Computed values

At the transition-state theory on ωB97M-V//r2SCAN+rVV10 level, the reaction O-H* + HfCl4 → O-HfCl3* + HCl at a full inhibitor layer of trimethoxy(phenyl)silane (bound by SiPh(OMe)3 + H* → SiC8H11O2* + CH4O; 2.1 per nm²), less one molecule per cell, on amorphous SiO₂ with 4.1 OH/nm² (1.45 nm² cell, gas at 10 Pa) (remark: not checked against measurements; one patch of a glass that a learned potential made; the reference layer relaxed to a lower form; the slab has a lower form; with estimated vibrations) shows a k_B T² d ln k/dT for the reaction from the adsorbed state at 250 °C of 0.60 eV, a log10 of the surface reaction rate constant relative to the adsorbed state, k in s⁻¹, T = 250 °C of 7.4, a log10(k_rev/s⁻¹) at 250 °C of 10.0, a −k_B d ln k_des/d(1/T) of the gaseous product at 250 °C of 0.34 eV, a lg(k_des/s⁻¹) for gaseous product desorption, T = 250 °C of 12.3 and a base-10 logarithm of the reactive sticking coefficient, 250 °C of 0.0.